Simulation summary

According to HSE, a complex of a N substitutional on O and a N substitutional on O in cubic indium(III) oxide (ground-state structure at each charge state q) (remark: the supercell may bias an open shell's anisotropy; not checked against measurements) has a change in formation energy at a hydrostatic volume change of -1.5% (charge +1, Fermi level at the valence band top) of 63 meV, a change in formation energy at -2% biaxial strain in the (001) plane in the most favourable orientation (charge +1, Fermi level at the valence band top) of -76 meV, a change in formation energy at -1% strain under uniaxial stress along [110] in the most favourable orientation (charge +1, Fermi level at the valence band top) of -57 meV and a change in formation energy at +1% strain under uniaxial stress along [110] in the most favourable orientation (charge +1, Fermi level at the valence band top) of -38 meV.
At the LC-ωPBE-D3(BJ)/SMD//B3LYP-D4 level, splitting of SiF3–CH3 (a cluster mimicking low-k organosilica) at the Si–C bond by OH⁻ under aqueous conditions (1 M etchant, 4 more waters treated explicitly, associative channel) (remark: this method missed its lab check; in ωB97M-V/SMD it lies below a neighboring minimum, so is no barrier from that side) shows a Gibbs energy of the first transition state relative to the separated reactants (Si-O forms and H transfer, 25 °C) of 36.0 kJ/mol.
At the ωB97X-D3(BJ) level, gaseous RuCl4⁺ (doublet, cation of: ruthenium tetrachloride) shows a zero-point energy of 0.152 eV, a lowest harmonic wavenumber of 64 cm-1 and a highest harmonic wavenumber of 517 cm-1.
At the r2SCAN+rVV10 level, a free-standing (001) film of 5 cation layers cut from polar orthorhombic (Pca21) ZrO2 (polar axis c, bare, faces named by its polarization as cut) (remark: not checked against measurements; the film left that phase as it relaxed, and what it became depends on the search) shows a mean bond length of O bound to 2 cations (at the polarization's negative face) of 1.98 Å, a mean Bader charge of O bound to 2 cations (at the polarization's negative face) of -1.21 e, a mean bond length of O bound to 3 cations (at the polarization's negative face) of 2.15 Å and a mean Bader charge of O bound to 3 cations (at the polarization's negative face) of -1.35 e.